Simulation summary

r2SCAN with HSE06 band edges predicts that an arsenic monovacancy in orthorhombic AsMgPSi [I212121] has an ε(0/−) − E_v of 1.24 eV and an E_c − ε(0/−) of 0.65 eV.